Calculated properties

## a 5-atom Sn cluster on monolayer 1T-PtSe2, lowest heaped or upright form
r2SCAN+rVV10 results
shortest Sn-Sn bond length in the cluster: 2.83 Å
shortest interatomic distance to Se in the surface: 2.92 Å
Bader charge transfer from the cluster to the support (positive when the cluster loses electrons): 0.54 e
Hirshfeld net spin population N↑ − N↓ of the cluster: 0.0 μB
cluster–substrate binding energy excluding the relaxation of the detached cluster (positive = bound): 1.94 eV